First-principles data

Within PBEsol+DMFT, La<sub>2</sub>MnZnAs<sub>2</sub>S<sub>2</sub> (#115) ((100)-plane biaxial strain: +1%) is found to have a largest persistent d-electron local moment in the paramagnet of 4.580 μB and a max. d-shell μ<sub>inst</sub> of 4.630 μB.